In2CS in I-42d by r2SCAN -> density 5.478 g/cm³, nearest-neighbor distance averaged over all atoms 2.289 Å, lattice constant a 5.563 Å, unit-cell edge length c 10.72 Å, mean bond length between the In site and its 2 nearest neighbours 2.176 Å
Pb5Si7 in P3m1 by r2SCAN -> density 6.054 g/cm³, nearest-neighbor distance averaged over all atoms 2.541 Å, lattice constant a 4.016 Å, unit-cell edge length c 24.20 Å, mean bond length between the Pb site and its 4 nearest neighbours 3.053 Å
IrRuSi2 in Pmn21 by r2SCAN -> density 10.68 g/cm³, nearest-neighbor distance averaged over all atoms 2.428 Å, lattice constant a 2.979 Å, lattice parameter b 5.705 Å, unit-cell edge length c 6.392 Å, mean bond length between the Ru site and its 10 nearest neighbours 2.651 Å
MoNbSi4 in P4/mmm by r2SCAN -> density 5.966 g/cm³, nearest-neighbor distance averaged over all atoms 2.627 Å, lattice constant a 3.232 Å, unit-cell edge length c 8.024 Å, mean bond length between the Nb site and its 10 nearest neighbours 2.677 Å